First-principles data

| compound | space group | method | result |
|---|---|---|---|
| MgAu4Zn2 | I4/mmm | DFT-r2SCAN | volumetric mass density 12.7 g/cm³ |
| Cu5Zn4 | I4/mmm | DFT-r2SCAN | ε2 at 0.5 eV excluding the intraband (Drude) term 25; ε2 at 0.75 eV excluding the intraband (Drude) term 6.2; ε2 at 1 eV excluding the intraband (Drude) term 2.7; ε2 at 1.25 eV excluding the intraband (Drude) term 1.5; ε2 at 1.5 eV excluding the intraband (Drude) term 0.88; ε2 at 2 eV excluding the intraband (Drude) term 1.0 |